hexagonal NaSrP (P6̄2m, no. 189), temperature: 300, bands: hse06, carriers: electrons, doping: 19
functional: phonons at Γ and the response to a field (r²SCAN)
zero-frequency dielectric constant ε(0) given to AMSET: 15.7
effective phonon energy for polar optical scattering: 32 meV

Ba2InO3Cl (P4/nmm), temperature: 600, bands: hse06, carriers: holes, doping: 19
functional: phonons at Γ and the response to a field (r²SCAN)
zero-frequency dielectric constant ε(0) given to AMSET: 19.1
effective phonon energy for polar optical scattering: 37 meV

monoclinic Na₃BP₂ (P2₁/c, no. 14)
functional: phonons at Γ and the response to a field (r²SCAN)
zero-frequency dielectric constant ε(0) given to AMSET: 10.2
effective phonon energy for polar optical scattering: 26 meV

BiInS3 (Pnma), temperature: 600, bands: hse06, carriers: electrons, doping: 19
functional: phonons at Γ and the response to a field (r²SCAN+rVV10)
zero-frequency dielectric constant ε(0) given to AMSET: 28.1
effective phonon energy for polar optical scattering: 27 meV

orthorhombic AlSiCN (Pmn2₁, no. 31), temperature: 900, bands: hse06, carriers: holes, doping: 19
functional: phonons at Γ and the response to a field (r²SCAN+rVV10)
zero-frequency dielectric constant ε(0) given to AMSET: 9.4
effective phonon energy for polar optical scattering: 115 meV

Hg2CdZnS4 (I-42m)
functional: phonons at Γ and the response to a field (r²SCAN+rVV10)
zero-frequency dielectric constant ε(0) given to AMSET: 14.9
effective phonon energy for polar optical scattering: 21 meV

orthorhombic silicon monotelluride (SiTe) (Cmc2₁, no. 36)
functional: phonons at Γ and the response to a field (r²SCAN+rVV10)
zero-frequency dielectric constant ε(0) given to AMSET: 13.0
effective phonon energy for polar optical scattering: 14 meV

monoclinic Ba₃P₁₄ (P2₁/c, no. 14)
functional: phonons at Γ and the response to a field (r²SCAN)
zero-frequency dielectric constant ε(0) given to AMSET: 12.4
effective phonon energy for polar optical scattering: 13 meV

Sc2MoO6 (P42/mnm)
functional: phonons at Γ and the response to a field (r²SCAN+U)
zero-frequency dielectric constant ε(0) given to AMSET: 48.8
effective phonon energy for polar optical scattering: 79 meV

orthorhombic HgCdS₂ (Pna2₁, no. 33)
functional: phonons at Γ and the response to a field (r²SCAN)
zero-frequency dielectric constant ε(0) given to AMSET: 13.8
effective phonon energy for polar optical scattering: 26 meV

rhombohedral GeSiO₃ (R3̄, no. 148)
functional: phonons at Γ and the response to a field (r²SCAN+rVV10)
zero-frequency dielectric constant ε(0) given to AMSET: 9.1
effective phonon energy for polar optical scattering: 83 meV

ZnIn3AsSe4 (P1)
functional: phonons at Γ and the response to a field (r²SCAN+rVV10)
zero-frequency dielectric constant ε(0) given to AMSET: 10.9
effective phonon energy for polar optical scattering: 25 meV

BaZnO2 (P3121), temperature: 300, carriers: electrons, doping: 19
functional: phonons at Γ and the response to a field (r²SCAN+rVV10)
zero-frequency dielectric constant ε(0) given to AMSET: 13.1
effective phonon energy for polar optical scattering: 49 meV

monoclinic InSe₂ (P2₁/c, no. 14)
functional: phonons at Γ and the response to a field (r²SCAN+rVV10)
zero-frequency dielectric constant ε(0) given to AMSET: 15.2
effective phonon energy for polar optical scattering: 21 meV

tetragonal Be₂GeSiAs₄ (I4̄, no. 82)
functional: phonons at Γ and the response to a field (r²SCAN)
zero-frequency dielectric constant ε(0) given to AMSET: 11.4
effective phonon energy for polar optical scattering: 41 meV

cubic Sr₂AuSb (Fm3̄m, no. 225)
functional: phonons at Γ and the response to a field (r²SCAN+rVV10)
zero-frequency dielectric constant ε(0) given to AMSET: 29.1
effective phonon energy for polar optical scattering: 17 meV

trigonal Na₂CdTeS (P3m1, no. 156)
functional: phonons at Γ and the response to a field (r²SCAN)
zero-frequency dielectric constant ε(0) given to AMSET: 11.1
effective phonon energy for polar optical scattering: 24 meV

In5P3S3 (Pmm2)
functional: phonons at Γ and the response to a field (r²SCAN)
zero-frequency dielectric constant ε(0) given to AMSET: 11.6
effective phonon energy for polar optical scattering: 25 meV

AgZnGaTe3 (C2221), temperature: 600, bands: hse06, carriers: holes, doping: 19
functional: phonons at Γ and the response to a field (r²SCAN+rVV10)
zero-frequency dielectric constant ε(0) given to AMSET: 11.6
effective phonon energy for polar optical scattering: 24 meV

hexagonal trilithium antimonide (Li₃Sb) (P6₃/mmc, no. 194)
functional: phonons at Γ and the response to a field (r²SCAN+rVV10)
zero-frequency dielectric constant ε(0) given to AMSET: 11.3
effective phonon energy for polar optical scattering: 36 meV

tetragonal Ag₂InGaSe₄ (I4̄, no. 82)
functional: phonons at Γ and the response to a field (r²SCAN)
zero-frequency dielectric constant ε(0) given to AMSET: 11.0
effective phonon energy for polar optical scattering: 23 meV

tetragonal Cu₂AlBSe₄ (I4̄, no. 82)
functional: phonons at Γ and the response to a field (r²SCAN)
zero-frequency dielectric constant ε(0) given to AMSET: 9.5
effective phonon energy for polar optical scattering: 42 meV

CdGaSbS (Pmn21), temperature: 300, bands: hse06, carriers: holes, doping: 19
functional: phonons at Γ and the response to a field (r²SCAN+rVV10)
zero-frequency dielectric constant ε(0) given to AMSET: 12.4
effective phonon energy for polar optical scattering: 32 meV

orthorhombic SrSn₂O₃ (Pnma, no. 62)
functional: phonons at Γ and the response to a field (r²SCAN)
zero-frequency dielectric constant ε(0) given to AMSET: 15.7
effective phonon energy for polar optical scattering: 49 meV

ullmannite-type BiIrTe
functional: phonons at Γ and the response to a field (r²SCAN)
zero-frequency dielectric constant ε(0) given to AMSET: 30.8
effective phonon energy for polar optical scattering: 19 meV

tetragonal Si₂BP (I4̄2d, no. 122), temperature: 900, bands: hse06, carriers: electrons, doping: 19
functional: phonons at Γ and the response to a field (r²SCAN+rVV10)
zero-frequency dielectric constant ε(0) given to AMSET: 11.8
effective phonon energy for polar optical scattering: 81 meV

tetragonal silver gallium germanium sulfide (AgGaGeS₄) (I4̄, no. 82)
functional: phonons at Γ and the response to a field (r²SCAN)
zero-frequency dielectric constant ε(0) given to AMSET: 8.6
effective phonon energy for polar optical scattering: 31 meV

IrSbTe (P213)
functional: phonons at Γ and the response to a field (r²SCAN)
zero-frequency dielectric constant ε(0) given to AMSET: 23.3
effective phonon energy for polar optical scattering: 24 meV

orthorhombic Cu₂ZnSiTe₂Se₂ (Fmm2, no. 42)
functional: phonons at Γ and the response to a field (r²SCAN+rVV10)
zero-frequency dielectric constant ε(0) given to AMSET: 12.1
effective phonon energy for polar optical scattering: 26 meV

tetragonal CuHg₂AlTe₄ (I4̄, no. 82), temperature: 900, bands: hse06, carriers: electrons, doping: 19
functional: phonons at Γ and the response to a field (r²SCAN+rVV10)
zero-frequency dielectric constant ε(0) given to AMSET: 16.9
effective phonon energy for polar optical scattering: 12 meV

La2Mo3O12 (C2/c)
functional: phonons at Γ and the response to a field (r²SCAN+U)
zero-frequency dielectric constant ε(0) given to AMSET: 12.1
effective phonon energy for polar optical scattering: 47 meV

monoclinic La₃BiS₆ (P2₁/m, no. 11), temperature: 900, bands: hse06, carriers: holes, doping: 19
functional: phonons at Γ and the response to a field (r²SCAN)
zero-frequency dielectric constant ε(0) given to AMSET: 33.1
effective phonon energy for polar optical scattering: 29 meV